DFT results

Task: estimate the r2SCAN+U result for VMg8O9 (#164).
Answer: mean atomic volume 9.4 Å³ per atom

Q: What does DFT-r2SCAN give for ReMoTaHf3Ba6O18 (#6)?
A: The mean atomic volume is 14.1 Å³ per atom.